DFT results

## bare Cu(100), ordered monolayer of the thiol C6H6S (R-SH → RS* + ½ H2, R = phenyl), 4.51 molecules per nm², 2 per cell
rev-vdW-DF2 results
remark: this kind of calculation missed its lab check; without the metal adatoms that real thiolates bind; such changes were mostly too negative
work function change upon coating: -1.52 eV

## 4H-carborundum in P6₃mc, Zr_{C}, 4H polytype, C k site, charge state +2, Zr relaxed off-site, free-carrier scattering neglected, defect concentration 1×10²⁰ cm⁻³, directionally averaged
r²SCAN + T-matrix and Boltzmann transport results
remark: this method missed its lab check on dopants that give free carriers; the defect's scattering is probably a little low
lattice thermal conductivity κ_L at 300 K including only the force-constant perturbation of the defect: 162 W m-1 K-1

## C interstitial near the SiO₂/4H-SiC(112̄0) interface, 6.4 Å into the 4H-SiC from interface 1, bonded to 1 C + 2 Si at charge +2, bonded to 1 C + 3 Si at charge -2
HSE06 results
remark: one site in one model
total spin magnetization in charge state -1: 1 μB
nearest-neighbour distance of the C atom (C–C), q = -1: 1.412 Å
IAO charge of the C atom, charge state -1: -0.70 e
max. Hirshfeld spin per atom (C, q = -1): 0.36 μB

## amorphous oxide with a metal composition of In:Ga:Zn = 3:1:1, 12 O atoms (those within 4 Å of the defect) at interstitial H (charge -1; as H on metal; nearest metals In at 1.9 Å, In at 1.9 Å, Ga at 2.7 Å, Zn at 3.0 Å and Zn at 3.0 Å)
r2SCAN results
remark: not checked against measurements; a learned potential made the glass; usually not the lowest form at this charge; includes a lasting rearrangement of the glass; without the cell's charged background, about 0.2 eV higher per unit of positive charge
mean O 1s binding energy shift in the initial-state approximation, relative to the same atoms without the defect: -0.06 eV

## elementary step CH₃NH₂* + * → CH₂NH₂* + H* on NbSi₂(101̄2) with Si termination
rev-vdW-DF2 results
remark: not checked against measurements; the surface itself rearranges
ΔE_r (each adsorbed species calculated separately): -0.32 eV

## a-Ga₂O₃, O atom (bonded to 3 Ga at 1.84 to 2.00 Å), quenched, defect-free, sample ID 4
r2SCAN results
remark: such values missed their lab check; a learned potential made the glass
¹⁷O C_Q: 5.44 MHz
quadrupolar asymmetry parameter η_Q: 0.64

## native tungsten oxide, modeled as amorphous WO₃ with 4.1 OH groups per nm², relative to amorphous HfO₂ with 6.7 OH groups per nm², initial uptake of MoO2Cl2 after the inhibitor butanethiol (100 Pa; a layer with a one-molecule gap in each cell wherever it stays), p_precursor = 10 Pa
transition-state theory on rev-vdW-DF2//r²SCAN+rVV10 (no better than guessing on published processes) results
remark: this method missed its lab check on sticking probabilities; first steps on ideal surfaces, not a film's selectivity; one patch of a glass that a learned potential made; the limits are for a further step that takes 1 s or no time; this approach missed its lab check on selectivity; uptake on oxidised W is rough
lower-bound estimate of the decadic logarithm of the uptake-rate ratio of oxidised W to HfO₂ at 250 °C: -4.0
log10 of the oxidized-W/HfO₂ uptake rate ratio, upper limit, at 250 °C: -0.5

## Cl on O's site in amorphous In-Ga-Zn oxide (In:Ga:Zn = 2:1:1), at an O site originally bonded to Ga at 1.87 Å, Zn at 2.00 Å, In at 2.06 Å, Zn at 2.09 Å, Fermi level at the conduction band minimum, against ½Cl2 and ½O2
r2SCAN results
remark: a learned potential made the glass; not checked against measurements; one site in one model; may include the glass's own relaxation
formation energy at charge +1: 2.17 eV

## amorphous GaZnO_x (Ga/Zn = 5/1), O atom (bonded to 4 Ga; 3.13 Å from the defect) at an O vacancy (charge 0; the missing O was bonded to 3 Ga; nearest metals Ga at 1.5 Å, Ga at 1.9 Å, Ga at 2.5 Å, Ga at 3.1 Å and Ga at 3.5 Å)
r2SCAN results
remark: not checked against measurements; a learned potential made the glass; with the core hole its sign may differ
initial-state ΔBE(O 1s) vs. the O mean in the defect-free film: -0.26 eV
initial-state contribution to the O 1s binding energy shift, referenced to the same atom with no defect present: -0.14 eV

## clean Ru(0001), MoCl5 adsorbed on a full inhibitor layer of (dimethylamino)trimethylsilane (bound by SiMe3(NMe2) → SiC5H14N* + ½ H2; 1.9 per nm²), less one molecule per cell,, surface cell area 1.57 nm²
transition-state theory on optB88-vdW//r²SCAN+rVV10 results
remark: not checked against measurements; with estimated vibrations
Arrhenius activation energy for molecular desorption (400 °C): 5.28 eV
log10 k_des (k_des in s⁻¹) for desorption of the intact molecule at 250 °C: -32.3
log10 k_des (k_des in s⁻¹) for desorption of the intact molecule at 400 °C: -21.0
log10 k_des (k_des in s⁻¹) for desorption of the intact molecule at 550 °C: -13.8

## a-InGaZnO₄, O atom (bonded to 1 In and 2 Ga; 3.95 Å from the defect) at an O vacancy (charge +2; the missing O was bonded to 2 In, 1 Ga and 1 Zn; nearest metals Ga at 2.2 Å, Zn at 2.4 Å, In at 2.4 Å, In at 3.0 Å and Zn at 3.4 Å)
r2SCAN results
remark: such values missed their lab check; a learned potential made the glass
¹⁷O C_Q: 3.56 MHz
quadrupolar asymmetry parameter η_Q: 0.78

## IrF₆ adsorbed on the Ir(111) surface
rev-vdW-DF2 results
d_min(F–Ir), adsorbate F to surface Ir: 2.14 Å
longest Ir-F bond length in the adsorbate: 2.00 Å